DFT results

Formula & Symmetry & Functional & Bulk modulus [GPa] \\
\hline
Ba4Sb2Te & I-42d & r²SCAN+rVV10 & 31 \\
As2 Mo5 Si1 & I4/mcm, #140 & r2SCAN & 233 \\
Co1 Se8 Zn7 & F-43m, #216 & r2SCAN & 65 \\
Cu16 Nb12 O48 Ta3 W1 & P2, #3 & r2SCAN & 54 \\